Simulation summary

methyl-functionalized amorphous SiO2 (model of SiOCH) with 2.8 Si-CH3/nm² and 1.4 OH/nm², reaction Ru(tmm)(CO)3 → Ru(tmm)(CO)2* + CO (Ru(tmm)(CO)3 = tricarbonyl(trimethylenemethane)ruthenium) at a full inhibitor layer of 1,3-dimethylimidazol-2-ylidene (bound by IMe + H* → C5H9N2*; 0.7 per nm²), supercell area 1.45 nm², p_gas = 10 Pa by transition-state theory on ωB97M-V//r2SCAN+rVV10 (remark: not checked against measurements; an unconfirmed saddle; one patch of a glass that a learned potential made; the slab may have a lower form; with estimated vibrations) => log10(r_net / s⁻¹) per site at 150 °C, competing reactions neglected -14.1, log10(r_net / s⁻¹) per site at 250 °C, competing reactions neglected -11.5, log10(r_net / s⁻¹) per site at 350 °C, competing reactions neglected -9.7
amorphous Si3N4 with 4.3 NH2 and 4.3 NH per nm², reaction N-H* + HfCl4 → N-HfCl3* + HCl at a full inhibitor layer of dichlorodimethylsilane (bound by SiMe2Cl2 + H* → SiC2H6Cl* + HCl; 2.6 per nm²), 1.16 nm² cell, gas at 10 Pa by transition-state theory on ωB97M-V//r2SCAN+rVV10 (remark: not checked against measurements; its edge-sharing tetrahedra may be unusually reactive; one patch of a glass that a learned potential made; the slab has a lower form; with estimated vibrations) => log10(r_net / s⁻¹) per site at 150 °C, competing reactions neglected -8.4, log10(r_net / s⁻¹) per site at 250 °C, competing reactions neglected -7.3, log10(r_net / s⁻¹) per site at 350 °C, competing reactions neglected -6.5
a-HfO2 with a surface OH coverage of 6.7 per nm², reaction [C5H7O2]* + Hf(NEtMe)4 → NEtMe* + [C5H7O2]Hf(NEtMe)3* (Hf(NEtMe)4 = tetrakis(ethylmethylamido)hafnium) at a full inhibitor layer of acetylacetone (enol) (bound by Hacac + OH* → C5H7O2* + H2O; 3.3 per nm²), less one molecule per cell,, supercell area 1.19 nm², p_gas = 10 Pa by transition-state theory on HSE06-D3(BJ)//r2SCAN+rVV10 (remark: not checked against measurements; crowded by its periodic images; from a constrained structure, not a true saddle; one patch of a glass that a learned potential made; other bonds change too; the product can fall back, so it assumes a further step that takes 1 s; with estimated vibrations) => log10(r_net / s⁻¹) per site at 150 °C, competing reactions neglected -26.8, log10(r_net / s⁻¹) per site at 250 °C, competing reactions neglected -23.3, log10(r_net / s⁻¹) per site at 350 °C, competing reactions neglected -21.1
clean Ru(0001), reaction [C2H5O]* + Hf(MeCp)2Me(OMe) → Me* + [C2H5O]Hf(MeCp)2(OMe) (Hf(MeCp)2Me(OMe) = methoxo(methyl)bis(methylcyclopentadienyl)hafnium) at a full inhibitor layer of ethanol (bound by EtOH → C2H5O* + ½ H2; 5.7 per nm²), supercell area 1.57 nm², p_gas = 10 Pa by transition-state theory on rev-vdW-DF2//r2SCAN+rVV10 (remark: not checked against measurements; an unconfirmed saddle; the separated products may be too high; with estimated vibrations) => log10(r_net / s⁻¹) per site at 150 °C, competing reactions neglected -23.4, log10(r_net / s⁻¹) per site at 250 °C, competing reactions neglected -19.8, log10(r_net / s⁻¹) per site at 350 °C, competing reactions neglected -17.3
bare W(110), reaction [C4H7O]* + Hf(NEtMe)4 → NEtMe* + [C4H7O]Hf(NEtMe)3* (Hf(NEtMe)4 = tetrakis(ethylmethylamido)hafnium) at a full inhibitor layer of butanal (bound by butanal → C4H7O* + ½ H2; 4.0 per nm²), less one molecule per cell,, 1.48 nm² cell, gas at 10 Pa by transition-state theory on rev-vdW-DF2//r2SCAN+rVV10 (remark: not checked against measurements; from a constrained structure, not a true saddle; the product can fall back, so it assumes a further step that takes 1 s; with estimated vibrations) => log10(r_net / s⁻¹) per site at 150 °C, competing reactions neglected -25.0, log10(r_net / s⁻¹) per site at 250 °C, competing reactions neglected -21.6, log10(r_net / s⁻¹) per site at 350 °C, competing reactions neglected -20.3
a-Al2O3 with a surface OH coverage of 7.2 per nm², reaction O-H* + MoF6 → O-MoF5* + HF at a full inhibitor layer of (dimethylamino)trimethylsilane (bound by SiMe3(NMe2) + H* → SiC3H9* + C2H7N; 2.7 per nm²), less one molecule per cell,, supercell area 1.11 nm², p_gas = 10 Pa by transition-state theory on HSE06-D3(BJ)//r2SCAN+rVV10 (remark: not checked against measurements; one patch of a glass that a learned potential made; the slab has a lower form; with estimated vibrations) => log10(r_net / s⁻¹) per site at 250 °C, competing reactions neglected 1.3, log10(r_net / s⁻¹) per site at 400 °C, competing reactions neglected 0.8, log10(r_net / s⁻¹) per site at 550 °C, competing reactions neglected 0.6